Simulation summary

Task: estimate the r²SCAN+rVV10 result for one Ir atom on free-standing monolayer 1H-MoS2 with two S vacancies, one in each face and as close as they can be, at 2% biaxial tension (remark: this method missed its lab check).
Answer: binding energy at the global-minimum site with respect to the free atom, positive if bound 5.78 eV, relative energy of the permeation transition state (reference: isolated atom) -5.07 eV, energy at the most stable site relative to bulk Ir 1.81 eV, energy of the penetration transition state referenced to bulk Ir 2.51 eV, energy at the global minimum site vs. adatom on the pristine sheet -2.46 eV and relative energy of the pass-through transition state (zero: adatom on pristine sheet) -1.75 eV

Task: estimate the HSE06 on r²SCAN geometries result for an O atom (of a hydroxyl; neighbours Ga at 1.83 Å (which has 4 O), Zn at 1.97 Å (4 O); H at 1.003 Å; 1.0 Å from the defect) at interstitial H (charge -1; as a hydroxyl; nearest metals Zn at 2.4 Å, Ga at 2.5 Å, Ga at 2.5 Å, In at 2.7 Å and Zn at 3.2 Å) in am-InGaZnO$_{4}$ (remark: such values missed their lab check; a learned potential made the glass; metals trap two of the electrons, and in HSE06 such forms are almost never as stable as charge +1; includes a lasting rearrangement of the glass).
Answer: C_Q (e²qQ/h) of ¹⁷O 5.49 MHz and electric field gradient asymmetry parameter 0.79

Task: estimate the BEEF-vdW on rev-vdW-DF2 geometries result for an ordered monolayer of the thiol C11H22S (R-SH → RS* + H*, R = undec-10-enyl, H* on a surface anion) on Al$_{2}$O$_{3}$(0001) (α phase, clean surface) (remark: not checked against measurements; a small difference, which magnifies errors).
Answer: grafting energy per additional molecule between grafting densities of 2.56 and 3.41 nm⁻² (negative = favourable) -1.9 eV and grafting energy per additional molecule between grafting densities of 3.41 and 5.11 nm⁻² (negative = favourable) -1.7 eV

Q: What does PBE0-D3(BJ) on r²SCAN+rVV10 geometries give for one Kr atom in Si$_{3}$N$_{4}$ in non-crystalline form (at one cell's bottleneck, in a ring of 5 Si and 5 N atoms, centred 1.04 Å from the nearest atom of the undisturbed glass, closest contact Kr to Si 2.20 Å) (remark: not checked against measurements; a learned potential made the glass; bonds of the glass change)?
A: The permeation energy barrier ΔE$_{perm}$ (top of the easiest pathway through the glass, with the free gas as zero) is 8.39 eV and the diffusion barrier (highest point on the lowest-barrier path through the glass, relative to the lowest-energy site) is 6.50 eV.